Calculations on Ti4IrAu (P4/mmm) with r²SCAN yield a ΔE_f of -0.58 eV atom⁻¹.
With HSE, we obtain for vanadium monohydride (VH) (Cccm) (remark: doubtful: it includes the strain energy of another functional's geometry) a ΔE_f of -0.32 eV atom⁻¹.
With mBEEF, we obtain for Li2SrO2 (P-3m1) a ΔE_f of -2.37 eV atom⁻¹.
With LAK, we obtain for Co2PtNiAl2 (P4mm) (remark: doubtful: it includes the strain energy of another functional's geometry) a ΔE_f of -0.31 eV atom⁻¹.
Experiment gives SnTe (cubic, Fm-3m) a formation enthalpy of -61.1 kJ/mol. With LAK, we obtain for stannous telluride (SnTe) (Cmc21) (remark: doubtful: it includes the strain energy of another functional's geometry) a ΔE_f of -0.13 eV atom⁻¹.
With SevenNet-0 (machine-learned potential), we obtain for CoCuW2P4 (P-3m1) a ΔE_f of -0.37 eV atom⁻¹.
With r²SCAN, we obtain for NbTi3Si4 (Pmm2) a ΔE_f of -0.44 eV atom⁻¹.
Calculations on V2W2CN (I-4m2) with HSE (remark: doubtful: it includes the strain energy of another functional's geometry) yield a ΔE_f of -0.40 eV atom⁻¹.